Within PBEsol, AlMoCo<sub>2</sub> (Cmmm) is found to have an average DOS within approximately ±0.2 eV of the Fermi level of 0.769 states/eV per atom and a mean carrier speed at the Fermi energy of 2.822 10⁵ m/s.

Sc<sub>2</sub>Ge<sub>2</sub>Te<sub>5</sub> (P-3m1) (at 2 GPa) was studied in PBE, where its theoretical band gap equals 0.44 eV.

Within PBEsol, WN (P63/mmc) (-1.5% biaxial strain in the (0001) plane) is found to have a theoretical band gap of 0.00 eV.

Within GLLB-SC, GeSiN<sub>2</sub>O (Cm) (remark: doubtful) is found to have a directional harmonic mean hole mass ⟨1/m<sub>h</sub>*⟩⁻¹ of 2.971 m_e.

Within PBE, Ni2Ag3Cu2Ga (Pmmm) (-2% biaxial strain in the (001) plane) is found to have a lattice parameter a of 3.744 angstrom, a unit-cell parameter b of 3.968 angstrom, a lattice constant c of 7.541 angstrom, a density ρ of 9.455 g/cm³, a mean NN distance of 2.630 angstrom and a smallest first-neighbour distance of copper of 2.642 angstrom.

Within PBE+U, Li3EuAl8 (Cmmm) is found to have a formation enthalpy of -0.10 eV atom⁻¹.

Within HSE06@PBE, a nanosheet of BiSb<sub>3</sub>Te<sub>6</sub> (+1% biaxial strain in its plane) is found to have a CBM depth below vacuum of 4.19 eV.

Ti<sub>3</sub>SnO<sub>8</sub> (C2/m) (+2.4% biaxial strain in the (001) plane) was studied in LDA, where its directional harmonic mean hole mass ⟨1/m<sub>h</sub>*⟩⁻¹ equals 2.469 m_e, its E<sub>strained</sub> − E<sub>unstrained</sub> equals 11.04 meV/atom and its average in-plane stress (σ<sub>xx</sub> + σ<sub>yy</sub>)/2 (tensile > 0) equals 7.272 GPa.